DFT results

[PBEsol on HSE06 geometries] monoclinic hafnium oxide (P21/c), vanadium-on-hafnium substitution, charge +2, spin 1/2, about C1 symmetry, nucleus: V with 6 O at 1.73 to 2.25 Å, part of the defect, 2.85 Å from the atom with the most spin (remark: a lower, rearranged state exists): atomic spin population (Voronoi partitioning) = -0.009 electrons
[HSE06 ΔSCF on r2SCAN geometries] In-Ga-O in the amorphous phase (In:Ga at. ratio 1:1), O atom (neighbours Ga at 1.82 Å (which has 4 O), Ga at 1.89 Å (4 O), In at 2.18 Å (6 O); 3.84 Å from the defect) at an O vacancy holding one H (charge +1; as H on metal; the missing O was bonded to 1 In and 2 Ga; nearest metals Ga at 1.6 Å, In at 2.2 Å, Ga at 2.8 Å, In at 3.4 Å and Ga at 3.6 Å) (remark: not checked against measurements; a learned potential made the glass; includes a lasting rearrangement of the glass; without the cell's charged background, about 0.2 eV higher per unit of positive charge): O 1s core-level binding energy shift relative to the O average in the defect-free film = -0.16 eV
[r2SCAN ΔSCF on r2SCAN+rVV10 geometries] W(110) (clean surface), C atom (bonded to H, 2 C and Ru, and to W of the surface) of intact adsorbed (2,4-dimethylpentadienyl)(ethylcyclopentadienyl)ruthenium, θ = 0.88 nm⁻² (remark: not checked against measurements; partly dissociated, with a bond stretched by over 18%): core-level C 1s binding-energy shift (relative to C bonded to H, 2 C and Ru in gaseous Ru(EtCp)(dmpd), 1.43, 1.43 and 2.19 Å from its heavy neighbours, after adding the adsorbate-free surface's work function) = -0.12 eV, initial-state part of the C 1s shift (relative to C bonded to H, 2 C and Ru in gaseous Ru(EtCp)(dmpd), 1.43, 1.43 and 2.19 Å from its heavy neighbours, after adding the adsorbate-free surface's work function) = 2.16 eV, final-state (screening) part of the C 1s shift (relative to C bonded to H, 2 C and Ru in gaseous Ru(EtCp)(dmpd), 1.43, 1.43 and 2.19 Å from its heavy neighbours, after adding the adsorbate-free surface's work function) = -2.28 eV
[r2SCAN + harmonic transition-state theory] a-La2O3/a-SiO2 interface with a nearby oxygen vacancy, 5.9 Å into the amorphous SiO2 from interface 1, total charge 0, reaction: Si-Si + H2O → Si-OH + H-Si (remark: one path at one site in one model; only H's modes are counted; no tunnelling; not checked against measurements): deuterium kinetic isotope effect (k_H/k_D) on the forward rate constant at 125 °C = 4.3, deuterium kinetic isotope effect (k_H/k_D) on the forward rate constant at 400 °C = 2.6, H/D KIE for the reverse step at 125 °C = 2.3, H/D KIE for the reverse step at 400 °C = 1.8
[r2SCAN on r2SCAN+rVV10 geometries] Mo(110) (clean surface), surface Mo atom (bonded to 10 Mo, and to O and N of the adsorbate; 0.1 Å above the adsorbate-free surface's top heavy atom) beside intact adsorbed Co(CO)3(NO), θ = 0.89 nm⁻²: ground-state partial charge on Mo from Bader analysis = 0.46 e, Bader charge of Mo with the core hole (hole charge included) = 0.00 e
[rev-vdW-DF2 on r2SCAN+rVV10 geometries] a-TeO2, reaction Te-O + NH3 → Te-NH2 + H-O of one molecule with one Te-O bond, search over bonds of this kind, lowest result (remark: barely checked against measurements; a learned potential made the glass; probably about 0.2 eV too low, to judge by coupled cluster on molecules): energy of the activated complex relative to the free gas and the bare glass = 0.74 eV
[DFT (r2SCAN)] near-interfacial C_i defect in the Al2O3-on-4H-SiC(0001) structure, 1.7 Å into amorphous Al2O3 from interface 2 (C face, (000-1), of 4H-SiC), bonded to 1 Al + 2 O at charge 0 and to 2 Al + 1 O at charge -4 (remark: one site in one model; shallow levels aren't counted; includes a wider rearrangement of the stack; its rebonding leaves an atom further out short of a bond; involves a charge that breaks a bond of the interface's own; the defect moves or rebonds away from this site): stable charge state at the VBM of 4H-SiC = 0.00 e, equilibrium defect charge with E_F aligned to the bottom of the conduction band of 4H-SiC = -4 e
[rev-vdW-DF2] α-quartz SiO2(10-10) with 7.6 vicinal silanols per nm², ordered monolayer of the silanetriol C10H7F17O3Si (O-H* + R-Si(OH)3 → O-Si(OH)2R* + H2O, R = 1H,1H,2H,2H-perfluorodecyl), surface density 3.82 molecules per nm², 1 in each cell (remark: this kind of calculation missed its lab check; the silanes aren't cross-linked): molecular layer thickness, taken as the vertical distance from the uncoated surface's top atom to the layer's top atom, H not counted = 15.0 Å
[DFT (r2SCAN)] a-InGaZnO (In:Ga:Zn = 1:2:1), Ga atom (bonded to 5 O; to 4 O without the defect; 3.10 Å from the defect) at interstitial H (charge -1; as a hydroxyl; nearest metals In at 2.7 Å, In at 2.9 Å, Ga at 3.1 Å, Ga at 3.2 Å and In at 3.2 Å) (remark: such values missed their lab check; a learned potential made the glass; metals trap two of the electrons, and in HSE06 such forms are almost never as stable as charge +1; includes a lasting rearrangement of the glass): ⁷¹Ga quadrupole coupling constant (C_Q) = 19.0 MHz, EFG tensor asymmetry = 0.52
[PBEsol ΔSCF on r2SCAN+rVV10 geometries] Co(0001) (clean surface), C atom (in C5MoO5; bonded to O and Mo; one of 3 alike) of the adsorbed product of the step Mo(CO)6 → Mo(CO)5* + CO*, θ = 1.19 nm⁻² (remark: its lab check passed, but had no case like this; the product may have lower forms): C 1s binding energy (referenced to the Fermi level, calibrated to one measured line) = 285.83 eV
[rev-vdW-DF2//r2SCAN+rVV10] O-covered GaAs(110) at a coverage of 0.7 O atoms/nm², starting from the clean surface, removal of one surface atom as AsO(g), 1.35 nm² surface cell (remark: not checked against measurements; a rebuilt layer, which a real surface needn't reach; an upper bound): energy of removal at the most favourable site found, using surface ligands where any are needed = 4.27 eV
[LAK on r2SCAN geometries] amorphous In2O3, O atom (bonded to 4 In; 2.56 Å from the defect) at an O vacancy (charge +2; the missing O was bonded to 3 In; nearest metals In at 2.2 Å, In at 2.4 Å, In at 2.6 Å, In at 3.0 Å and In at 3.4 Å) (remark: such values missed their lab check; a learned potential made the glass): C_Q (e²qQ/h) of ¹⁷O = 1.59 MHz